{"formula": "α-Al₂O₃", "sg": "R-3c", "case": "complex formed by a hafnium-on-aluminum substitution and a germanium-on-aluminum substitution (Hf_Al–Ge_Al), charge -1, spin 1/2, about C3 symmetry, nucleus: O with 4 Al at 1.86 to 1.98 Å, 3.02 Å from the atom with the most spin, mean of 3 alike", "xc": "DD-PBE0 on HSE06 geometries", "isotropic ¹⁷O hyperfine coupling a [MHz]": -21.0, "axial ¹⁷O hyperfine coupling b (A∥ = a + 2b) [MHz]": -2.66, "quadrupole coupling eQVzz/h of ¹⁷O [MHz]": 2.28, "net spin on the atom (in its Voronoi cell) [electrons]": 0.031}
{"formula": "Ni segregated to the Σ17 (530)[001] symmetrical tilt grain boundary in body-centered cubic Mo", "case": "solute in place of Mo, solute density per area 3.46 nm⁻²", "xc": "PBEsol + Landauer transport", "remark": "the same calculation in r2SCAN missed its lab check on pure metals' clean boundaries; may not be converged", "specific resistance added to the clean boundary's [fΩ m²]": -0.065, "specific resistance [fΩ m²]": 0.746, "mean electron reflection probability [%]": 48.0, "Landauer conductance per area [×10¹⁵ S/m²]": 0.6430}
{"formula": "C", "sg": "Fd-3m", "case": "beryllium-vacancy complex (v_C–Be_C), Q = +1, S = 1/2, point group ~Cs", "xc": "r2SCAN on HSE06 geometries", "remark": "may not be the lowest state of this charge", "net spin on all the Be atoms [electrons]": 0.11, "net spin on all the C atoms [electrons]": 0.89}
{"formula": "o-HfO₂", "sg": "Pca2₁", "case": "complex formed by a scandium-on-hafnium substitution and a magnesium-on-hafnium substitution (Sc_Hf–Mg_Hf), charge 0, spin 1/2, about C1 symmetry, nucleus: O with 3 Hf at 2.05 to 2.26 Å, 2.48 Å from the atom with the most spin", "xc": "r2SCAN on HSE06 geometries", "remark": "a lower, rearranged state exists; the electron may be partly the host's own", "net spin on the atom (in its Voronoi cell) [electrons]": 0.157}
{"formula": "conversion of aqueous [Fe(CN)₂(H₂O)₄]⁺ and CN⁻ into dissolved [Fe(CN)₃(H₂O)₃] plus H₂O", "case": "ligand, in any protonation state: cyanide", "xc": "PBE0-D3(BJ)/SMD//B3LYP-D4 with no outer waters", "remark": "the same calculation in ωB97M-V/SMD missed its lab check; the method's mean absolute error on like measurements is 10.0 log units", "log10 of the binding constant at 25 °C": 20.1}
{"formula": "a-In-Zn-O (cation ratio In:Zn = 2:1)", "case": "O atom (neighbours In at 2.05 Å (which has 5 O), In at 2.13 Å (4 O), In at 2.19 Å (5 O); 3.24 Å from the defect) at an O vacancy (charge 0; the missing O was bonded to 3 In and 1 Zn; nearest metals In at 2.0 Å, In at 2.1 Å, In at 2.5 Å, Zn at 2.8 Å and In at 3.0 Å)", "xc": "LAK with a full core hole on r2SCAN geometries", "remark": "such values missed their lab check; a learned potential made the glass; it may ionize in a larger cell", "shift of the onset of the O K-edge absorption (relative to the same atom without the defect) [eV]": -0.94, "shift of the centroid of the O K-edge absorption (relative to the same atom without the defect) [eV]": 0.11}
{"formula": "gas-phase dissociation LaCp2(SiH3)⁺ (rearranged) → LaCp2⁺ + SiH3", "xc": "ωB97M-V//ωB97X-D3(BJ)", "remark": "not checked against measurements", "dissociation energy at 0 K [eV]": 0.45}
{"formula": "Si_2O≡Si dangling bond near the Si(001)/HfO₂ interface", "case": "0.4 Å into the Si from interface 1, the upper (001) face of Si against HfO2, total charge 0, reaction: Si• + NH3 → Si-NH2 + H", "xc": "RPBE", "remark": "one path at one site in one model; the bonds that change differ from those named; the released atom ends up bonded, not free; the products have a lower arrangement; not checked against measurements", "energy of the final state relative to the neutral dangling bond alone and NH3 in the gas [eV]": 1.01}
{"formula": "amorphous phase of GeSe₂", "case": "reaction Ge-Se + H2O → Ge-OH + H-Se of one molecule with one Ge-Se bond, one bond selected for low E_TS, r = 2.41 Å, CN(attacked Ge) = 4 Se, CN(leaving Se) = 2 Ge, θ(Ge–Se–Ge) = 108°", "xc": "rev-vdW-DF2 on r2SCAN+rVV10 geometries", "remark": "not checked against measurements; a learned potential made the glass", "energy of the molecule beside the bond before it reacts (relative to the free gas and the empty glass) [eV]": -0.36}
{"formula": "interstitial H in amorphous In-Ti oxide (In:Ti = 5:1)", "case": "155-atom sample no. 3", "xc": "r2SCAN + transition-state theory", "remark": "a learned potential made the glass; the activation energy is too high, to judge by measurements on In-Ga-Zn oxides", "log10 of the defect's diffusivity in cm²/s (charge +1, at 100 °C)": -18.1, "log10 of the defect's diffusivity in cm²/s (charge +1, at 200 °C)": -14.8, "log10 of the defect's diffusivity in cm²/s (charge +1, at 300 °C)": -12.6, "log10 of the defect's diffusivity in cm²/s (charge +1, at 400 °C)": -11.0}
{"formula": "CHCCCHCHO* + O* -> CHCCCHCO* + OH* on Rh (100)", "xc": "harmonic transition-state theory on rev-vdW-DF2", "remark": "this method missed its lab check on barriers", "log10 of the forward rate constant in s⁻¹ (200 °C, per site at unit coverages)": 0.7, "log10 of the forward rate constant in s⁻¹ (300 °C, per site at unit coverages)": 2.8, "log10 of the forward rate constant in s⁻¹ (400 °C, per site at unit coverages)": 4.2, "log10 of the backward rate constant in s⁻¹ (300 °C, per site at unit coverages)": -1.0}
{"formula": "NiCl₂(10-14) with one added NiCl₂ unit", "case": "reaction Ni* + Cl* + HNMe2(g) → Ni(NMe2)* + HCl(g) at the added Ni atom (originally bonded to 4 Cl), 1.44 nm² surface cell", "xc": "r2SCAN+rVV10", "remark": "not checked against measurements", "reaction energy of the ligand's uptake [eV]": 0.22}
{"formula": "IrSi", "sg": "Pnma", "case": "MnP-type, b < a < c, (100)[010] shear, all other stress components relaxed", "xc": "r²SCAN", "strain energy (at 1.4% shear strain) [meV/atom]": 0.9, "strain energy (at 3.5% shear strain) [meV/atom]": 5.5, "strain energy (at 7% shear strain) [meV/atom]": 20.9, "strain energy (at 10.5% shear strain) [meV/atom]": 43.2, "strain energy (at 12.2% shear strain) [meV/atom]": 55.5, "strain energy (at 14% shear strain) [meV/atom]": 68.1}
{"formula": "slab model of the orthorhombic Pca21 ZrO₂ (001) surface (free-standing, 6 cation layers)", "case": "c-axis polar slab, 1×2 periodicity, 2 × (OH⁻ on the positive, H⁺ on the negative face), 1 Y_Zr plus 1 H_i per 53 Å² cell, dopants in the top cation layer of the P− surface", "xc": "LDA on r2SCAN+rVV10 geometries", "remark": "not checked against measurements", "solution energy (taking up bixbyite Y2O3 and H2O and giving off monoclinic ZrO2) [eV per Y]": -1.747}
{"formula": "4H-SiC", "case": "complex formed by a titanium-on-silicon substitution and a beryllium-on-silicon substitution (Ti_Si–Be_Si), Si(h) and Si(k) sites, total magnetization 1 μ_B (q = -1) and 0 μ_B (q = -2)", "xc": "HISS", "remark": "this method missed its lab check", "transition level above valence band (-1/-2) [eV]": 1.38, "transition level below conduction band (-1/-2) [eV]": 2.30}
{"formula": "Sb₂Te₃", "case": "lattice Sb atom given an initial recoil energy, tetradymite structure, 6-fold coordinated by Te, 140-atom supercell at 0 K, r2SCAN+rVV10 lattice constants, recoil ~3° from [0001] and 53° from a bond direction, impact parameter 2.2 Å with the Te atom 4.8 Å ahead, single trajectory at 4.38 eV recoil energy", "xc": "r2SCAN molecular dynamics", "kinetic energy of the struck atom (at 8.04 fs) [eV]": 4.29, "kinetic energy of the struck atom (at 11.76 fs) [eV]": 4.18, "kinetic energy of the struck atom (at 16.13 fs) [eV]": 4.01, "kinetic energy of the struck atom (at 25.19 fs) [eV]": 3.49, "kinetic energy of the struck atom (at 35.01 fs) [eV]": 2.77, "kinetic energy of the struck atom (at 52.52 fs) [eV]": 1.60}